Within r²SCAN+rVV10, a free-standing (-111) film of 5 cation layers cut from monoclinic (P21/c) HfO2 (with 5 H2O taken up on each face per 44 Å² cell) (remark: not checked against measurements) is found to have a mean cation Bader charge in cation layer 1 (counted from the surface, mean of both faces) of 2.66 e, a mean cation Bader charge in cation layer 2 (counted from the surface, mean of both faces) of 2.65 e and a mean cation Bader charge in cation layer 3 (counted from the surface, mean of both faces) of 2.66 e. a freestanding (101)-oriented Hf₀.₅Zr₀.₅O₂ thin film 12 cation layers thick, cut from the ferroelectric orthorhombic Pca2_1 phase (P_s along c, interleaved Hf and Zr atomic layers, H⁺(ads) on the negative surface and OH⁻(ads) on the positive, 1 each per 37 Å² cell) was studied in r²SCAN+rVV10 (remark: not checked against measurements), where its mean cation Bader charge in cation layer 1 (counted from the polarization's positive face) equals 2.61 e, its mean cation Bader charge in cation layer 2 (counted from the polarization's positive face) equals 2.65 e, its mean cation Bader charge in cation layer 3 (counted from the polarization's positive face) equals 2.67 e, its mean cation Bader charge in cation layer 4 (counted from the polarization's positive face) equals 2.67 e, its mean cation Bader charge in cation layer 5 (counted from the polarization's positive face) equals 2.67 e and its mean cation Bader charge in cation layer 6 (counted from the polarization's positive face) equals 2.67 e. a free-standing (011) film of 8 cation layers cut from monoclinic (P21/c) ZrO2 (with 1 × (O replaced by NH) on each face per 38 Å² cell) was studied in r²SCAN+rVV10 (remark: not checked against measurements), where its mean cation Bader charge in cation layer 1 (counted from the surface, mean of both faces) equals 2.57 e, its mean cation Bader charge in cation layer 2 (counted from the surface, mean of both faces) equals 2.64 e, its mean cation Bader charge in cation layer 3 (counted from the surface, mean of both faces) equals 2.67 e and its mean cation Bader charge in cation layer 4 (counted from the surface, mean of both faces) equals 2.67 e.